First-principles data

HfZrS2Se2, ultrathin sheet, strained +2% along both in-plane axes
functional: r2SCAN meta-GGA
energy relative to the unstrained cell: 8.933 meV/atom
mean in-plane stress, positive in tension: 1.751 N/m

GaAlNP (Pmm2), +0.5% [100] uniaxial strain
functional: DFT-LDA
remark: doubtful: it includes the strain energy of another functional's geometry
energy relative to the unstrained cell: 1.527 meV/atom

tungsten titanium vanadium oxide (WTi2VO8) (C222), +2.4% [010] uniaxial strain
functional: SevenNet-0 (machine-learned potential)
remark: doubtful: it relaxed to a cell whose proportions differ from the given one's by over 8%
energy relative to the unstrained cell: 2.068 meV/atom
uniaxial stress, positive in tension: 2.307 GPa

lutetium iron chromium oxide (LuFeCrO4) (R3m), +3.6% [0001] uniaxial strain
functional: GGA-PBE
remark: doubtful
energy relative to the unstrained cell: 8.095 meV/atom

scandium zinc indium oxide (ScZnInO4) (R3m), biaxial ε∥ = +1%, (0001) plane
functional: SevenNet-l3i5 (machine-learned potential)
energy relative to the unstrained cell: 2.245 meV/atom
mean in-plane stress, positive in tension: 2.699 GPa

Sr2Nb2O7 (Cmc21), -1% biaxial strain in the (100) plane
functional: PET-OMAD-S (machine-learned potential)
energy relative to the unstrained cell: 1.296 meV/atom
mean in-plane stress, positive in tension: -1.552 GPa

Sc3AlN4 (Pmmm), +1.5% biaxial strain in the (100) plane
functional: AM05
energy relative to the unstrained cell: 6.881 meV/atom
mean in-plane stress, positive in tension: 7.198 GPa

β-trisilicon tetranitride (P6_3/m), +3.6% [1-100] uniaxial strain
functional: CHGNet 0.3.0 (machine-learned potential)
energy relative to the unstrained cell: 10.39 meV/atom
uniaxial stress, positive in tension: 8.734 GPa

magnesium zinc oxide (MgZnO2) (Pmn2_1), biaxial ε∥ = +2%, (001) plane
functional: rigid-ion Morse (force field)
energy relative to the unstrained cell: 3.362 meV/atom
mean in-plane stress, positive in tension: 1.807 GPa

hexagonal indium mononitride, (10-10) plane strained biaxially by +3%, remaining dimensions unchanged
functional: PBE+D3
energy relative to the unstrained cell: 23.04 meV/atom
mean in-plane stress, positive in tension: 7.676 GPa

SnSi3O8 (Cmmm), (001) plane strained biaxially by +2%, remaining dimensions unchanged
functional: rigid-ion Morse (force field)
energy relative to the unstrained cell: 12.72 meV/atom
mean in-plane stress, positive in tension: 10.34 GPa

molybdenum cobalt sulfide (Mo2CoS4) (C2/m), biaxial ε∥ = -0.75%, (010) plane
functional: MACE-MPA-0 (machine-learned potential)
energy relative to the unstrained cell: 1.117 meV/atom
mean in-plane stress, positive in tension: -1.561 GPa

CaCoSi2O6 pyroxene, +1% [010] uniaxial strain
functional: MACE-MPA-0 (machine-learned potential)
energy relative to the unstrained cell: 0.411 meV/atom
uniaxial stress, positive in tension: 1.151 GPa

α-cristobalite silicon(IV) oxide (P4_32_12), [001], [100] shear strain component = +6.75%
functional: non-SCC DFTB (tight binding)
energy relative to the unstrained cell: 13.21 meV/atom
shear stress: 4.445 GPa

Au5Cu3Sn8 intermetallic (P2/m), +2% axial strain along [001] at fixed cross-section
functional: PET-MAD-S 1.6 (machine-learned potential)
energy relative to the unstrained cell: 3.817 meV/atom
uniaxial stress, positive in tension: 2.729 GPa

VRh2Sn intermetallic (I4/mmm), biaxial ε∥ = -0.5%, (001) plane
functional: PET-OMat-S (machine-learned potential)
energy relative to the unstrained cell: 0.576 meV/atom
mean in-plane stress, positive in tension: -1.190 GPa

layered lithium nickel dioxide, biaxial ε∥ = +1.2%, (0001) plane
functional: SevenNet-0 (machine-learned potential)
energy relative to the unstrained cell: 1.779 meV/atom
mean in-plane stress, positive in tension: 2.732 GPa

CoAgAl2 intermetallic (P4/mmm), biaxial ε∥ = -3%, (001) plane
functional: PET-OMat-S (machine-learned potential)
energy relative to the unstrained cell: 10.93 meV/atom
mean in-plane stress, positive in tension: -3.675 GPa

Mg6CdZnSe8 (Cmmm), -0.5% biaxial strain in the (100) plane
functional: CHGNet 0.3.0 (machine-learned potential)
energy relative to the unstrained cell: 0.263 meV/atom
mean in-plane stress, positive in tension: -0.409 GPa

tin sulfide (Sn6S) (P-31c), biaxial ε∥ = +0.5%, (0001) plane
functional: GFN1-xTB (tight binding)
energy relative to the unstrained cell: 0.945 meV/atom
mean in-plane stress, positive in tension: 1.300 GPa

zirconium tin sulfide (ZrSnS4), ultrathin sheet, strained +1% along both in-plane axes
functional: MACE-MPA-0 (machine-learned potential)
energy relative to the unstrained cell: 2.121 meV/atom
mean in-plane stress, positive in tension: 0.821 N/m

In2GaP2As (Imm2), -0.75% biaxial strain in the (001) plane
functional: GGA-PBE
energy relative to the unstrained cell: 0.867 meV/atom
mean in-plane stress, positive in tension: -0.690 GPa

tungsten molybdenum silicide (W2MoSi6) (C222), -1% [001] uniaxial strain
functional: WC
remark: doubtful: it includes the strain energy of another functional's geometry
energy relative to the unstrained cell: 1.623 meV/atom

HfSn3O8 (C2/m), +1.6% biaxial strain in the (001) plane
functional: SevenNet-l3i5 (machine-learned potential)
energy relative to the unstrained cell: 4.869 meV/atom
mean in-plane stress, positive in tension: 3.842 GPa